pristine (0001) facet of α-phase Al2O3, C atom (in C5HF6O2; bonded to H and 2 C) of reacted hexafluoroacetylacetone (enol) (split into C5HF6O2 (on Al) and H (on O)), coverage = 0.73/nm2 by r2SCAN+rVV10 (remark: other products may be lower) => carbon–hydrogen bond length 1.08 Å, smallest bond length d(C–C) 1.39 Å, longest C-C bond distance 1.40 Å, z coordinate relative to the highest non-hydrogen atom of the slab without adsorbate 3.2 Å
half-Heusler MgPdSb, structure optimized with r2SCAN by LAK + Boltzmann transport with a constant mean free path (remark: the same calculation in r2SCAN missed its lab check) => ordinary low-field Hall coefficient RH at 295 K (negative for electrons) 2.43 ×10⁻¹⁰ m³/C
CH3NC(CH3)NCH2 adsorbed on Ru(10-15) by RPBE//rev-vdW-DF2 (remark: the same calculation in rev-vdW-DF2 missed its lab check on binding energies) => harmonic Gibbs free energy of adsorption at 10 Pa and 200 °C -0.87 eV, harmonic Gibbs free energy of adsorption at 10 Pa and 300 °C -0.57 eV, harmonic Gibbs free energy of adsorption at 10 Pa and 400 °C -0.28 eV
SiO2/Si(001) interface, O dangling bond (backed by one Si) with F in place of the O (charge 0; 3.9 Å into the amorphous SiO2 from the interface; nearest its centre are F at 0.0 Å, Si at 1.6 Å and O at 2.6 Å) in a stack by PBEsol on HSE06 geometries (remark: atoms' shifts narrowly missed their lab check; one small model of the interface) => initial-state Si 2p binding energy shift due to the defect, for a single atom 1.6 Å from the defect centre 0.52 eV, initial-state contribution to the defect-induced O 1s binding-energy shift ΔEB, averaged over 3 atoms at a distance of 2.6 Å from the defect center 0.24 eV, initial-state O 1s binding energy shift due to the defect, for a single atom 2.9 Å from the defect centre -0.34 eV, initial-state contribution to the defect-induced O 1s binding-energy shift ΔEB, averaged over 2 atoms at a distance of 3.3 Å from the defect center -0.09 eV, initial-state Si 2p binding energy shift due to the defect, for a single atom 3.4 Å from the defect centre -0.14 eV, initial-state O 1s binding energy shift due to the defect, for a single atom 3.5 Å from the defect centre 0.11 eV